DFT results

We ran r²SCAN on the monoclinic magnesium metaborate(110) surface (C2/c, No. 15) (outermost layer O, subsurface B) and found that its energy of the lowest unoccupied surface state below the CBM is 1.16 eV and its azimuthally averaged tensile surface stress is 0.2 N/m.

When the (102) surface of Ba2YFe3O8 (P4/mmm) (ending in half a plane of FeO over Ba) is calculated with r2SCAN+U, the energy of the lowest unoccupied surface state below the CBM is 0.82 eV and the azimuthally averaged tensile surface stress is 1.1 N/m.

We ran r2SCAN+U on the orthorhombic PdNiBaO4(101) surface (Imma, No. 74) (outermost layer half a plane of Ni, subsurface Ba) and found that its energy of the lowest unoccupied surface state below the CBM is 0.14 eV and its azimuthally averaged tensile surface stress is 0.8 N/m.

We ran r²SCAN on the wolframite indium tantalate(010) surface (outermost layer 2 O, subsurface In) and found that its energy of the lowest unoccupied surface state below the CBM is 0.53 eV and its azimuthally averaged tensile surface stress is 1.8 N/m.

We ran r²SCAN on the α-BBO(0001) surface (outermost layer Ba, subsurface B3O6) and found that its energy of the lowest unoccupied surface state below the CBM is 0.20 eV and its azimuthally averaged tensile surface stress is -1.7 N/m.

We ran r²SCAN on the (010) surface of LaSi3N5 (P212121) (ending in La over N, Si and N) and found that its energy of the lowest unoccupied surface state below the CBM is 1.45 eV and its azimuthally averaged tensile surface stress is -1.6 N/m.

We ran r²SCAN on the orthorhombic MoW11O36(001) surface (Pmmm, No. 47) (outermost layer half a plane of O, subsurface MoO and, on the other side, outermost layer half a plane of O, subsurface O, W2O2, O, 2 O, WO, 2 O, O, W2O2, O, 2 O, WO, 2 O, O, W2O2, O, 2 O and WO) and found that its energy of the lowest unoccupied surface state below the CBM is 0.15 eV and its mean direction-averaged surface stress (tensile positive) is 2.0 N/m.

When the (10-1) surface of Mn2O(BO3) (P21/c) (ending in O (out of Mn2O3B) over Mn2O2B (out of Mn2O3B) and O) is calculated with r2SCAN+U, the energy of the lowest unoccupied surface state below the CBM is 0.49 eV and the azimuthally averaged tensile surface stress is 1.0 N/m.

When the orthorhombic K2CuC2O6(100) surface (Fdd2, No. 43) (outermost layer O, subsurface KCO, O and Cu) is calculated with r²SCAN, the energy of the lowest unoccupied surface state below the CBM is 0.52 eV and the azimuthally averaged tensile surface stress is 0.2 N/m.

We ran r2SCAN+rVV10 on the (11-20) surface of InAlSb2 (R3m) (ending in InAlSb2 over InAlSb2) and found that its energy of the lowest unoccupied surface state below the CBM is 0.18 eV and its azimuthally averaged tensile surface stress is 0.6 N/m.

We ran r²SCAN on the tetragonal AlGaP2(112) surface (P-4m2, No. 115) (outermost layer AlGaP2, subsurface AlGaP2) and found that its energy of the lowest unoccupied surface state below the CBM is 0.40 eV and its azimuthally averaged tensile surface stress is 0.6 N/m.

We ran r2SCAN+rVV10 on the (001) surface of AgGaTe2 (I-42d) (ending in half a plane of Te over AgGa) and found that its energy of the lowest unoccupied surface state below the CBM is 0.14 eV and its azimuthally averaged tensile surface stress is 0.7 N/m.

When the tetragonal BeZn2MgO4(101) surface (I-42m, No. 121) (outermost layer half a plane of Be, subsurface O) is calculated with r²SCAN, the energy of the lowest unoccupied surface state below the CBM is 0.25 eV and the azimuthally averaged tensile surface stress is 0.3 N/m.

We ran r²SCAN on the orthorhombic Bi2OS2(010) surface (Cmc2_1, No. 36) (outermost layer S, subsurface Bi) and found that its energy of the lowest unoccupied surface state below the CBM is 0.44 eV and its azimuthally averaged tensile surface stress is 0.5 N/m.

We ran r²SCAN on the tetragonal Be2SeS(110) surface (I-42d, No. 122) (outermost layer Be2SeS, subsurface Be2SeS) and found that its energy of the lowest unoccupied surface state below the CBM is 0.24 eV and its azimuthally averaged tensile surface stress is 0.5 N/m.

When the (100) surface of cobalt blue (CoAl2O4) (outermost layer half a plane of Co, subsurface 2 O) is calculated with r2SCAN+U, the energy of the lowest unoccupied surface state below the CBM is 1.49 eV and the azimuthally averaged tensile surface stress is 2.1 N/m.

When the monoclinic Sr2P2S6(100) surface (P2_1/c, No. 14) (outermost layer S, subsurface S and Sr) is calculated with r²SCAN, the energy of the lowest unoccupied surface state below the CBM is 0.11 eV and the azimuthally averaged tensile surface stress is -0.1 N/m.

We ran r²SCAN on the hexagonal erbium hydroxide(10-11) surface (P6_3/m, No. 176) (outermost layer half a plane of H, subsurface O, half a plane of H and O) (remark: 4f levels left out) and found that its energy of the lowest unoccupied surface state below the CBM is 0.16 eV and its azimuthally averaged tensile surface stress is 1.9 N/m.

We ran r²SCAN on the (10-11) surface of black dioptase (CuSiO3) (R-3) (ending in Cu over 2 O) and found that its energy of the lowest unoccupied surface state below the CBM is 0.62 eV and its azimuthally averaged tensile surface stress is 0.2 N/m.

We ran r2SCAN+rVV10 on the monoclinic In2BaAs2(10-1) surface (P2/m, No. 10) (outermost layer half a plane of Ba, subsurface Ba) and found that its energy of the lowest unoccupied surface state below the CBM is 0.16 eV and its azimuthally averaged tensile surface stress is -0.1 N/m.

When the anti-Ruddlesden-Popper Sr4P2O(101) surface (outermost layer half a plane of SrO, subsurface Sr) is calculated with r2SCAN+rVV10, the energy of the lowest unoccupied surface state below the CBM is 0.38 eV and the azimuthally averaged tensile surface stress is 0.4 N/m.

We ran r²SCAN on the (001) surface of Li4Sr3Si2N6 (C2/m) (ending in half a plane of Sr over 2 Li) and found that its energy of the lowest unoccupied surface state below the CBM is 1.67 eV and its azimuthally averaged tensile surface stress is 1.5 N/m.

We ran r2SCAN+rVV10 on the hexagonal antiperovskite BiBa3N(10-10) surface (outermost layer Bi, subsurface Ba) and found that its energy of the lowest unoccupied surface state below the CBM is 0.19 eV and its azimuthally averaged tensile surface stress is 0.2 N/m.

We ran r2SCAN+rVV10 on the tetragonal barium ditelluride(110) surface (I4/mcm, No. 140) (outermost layer half a plane of Te, subsurface Te) and found that its energy of the lowest unoccupied surface state below the CBM is 0.27 eV and its azimuthally averaged tensile surface stress is 0.5 N/m.

We ran r2SCAN+U on the (1-10) surface of Sr2Ni(SeO3)3 (P-1) (ending in O over SeO) and found that its energy of the lowest unoccupied surface state below the CBM is 0.45 eV and its azimuthally averaged tensile surface stress is 0.6 N/m.

We ran r²SCAN on the monoclinic AlCuTeS(010) surface (Cc, No. 9) (outermost layer Cu, subsurface TeS) and found that its energy of the lowest unoccupied surface state below the CBM is 0.59 eV and its azimuthally averaged tensile surface stress is 0.3 N/m.

When the cubic beryllium nitride(111) surface (Ia-3, No. 206) (outermost layer 3 Be, subsurface 3 Be and 6 Be) is calculated with r²SCAN, the energy of the lowest unoccupied surface state below the CBM is 0.37 eV and the azimuthally averaged tensile surface stress is 1.8 N/m.

We ran r²SCAN on the (10-10) surface of hexagonal BaTiO3 (P63/mmc) (ending in half a plane of Ba2Ti2 over O) and found that its energy of the lowest unoccupied surface state below the CBM is 0.97 eV and its azimuthally averaged tensile surface stress is -1.3 N/m.

We ran r²SCAN on the trigonal LaScP2O8(0001) surface (P-3m1, No. 164) (outermost layer half a plane of LaO2, subsurface P) and found that its energy of the lowest unoccupied surface state below the CBM is 0.65 eV and its azimuthally averaged tensile surface stress is -0.8 N/m.

We ran r²SCAN on the (0001) surface of La2ZnSnO6 (R-3) (ending in half a plane of Zn over LaO3) and found that its energy of the lowest unoccupied surface state below the CBM is 0.53 eV and its azimuthally averaged tensile surface stress is -0.8 N/m.

We ran r2SCAN+U on the monoclinic MnMgSi2O6(010) surface (C2/c, No. 15) (outermost layer MgO2, subsurface MnO2) and found that its energy of the lowest unoccupied surface state below the CBM is 0.22 eV and its azimuthally averaged tensile surface stress is 1.0 N/m.

When the triclinic Ni9CuO10(10-3) surface (P-1, No. 2) (outermost layer Ni9CuO10, subsurface Ni9CuO10) is calculated with r2SCAN+U, the energy of the lowest unoccupied surface state below the CBM is 0.34 eV and the azimuthally averaged tensile surface stress is 4.1 N/m.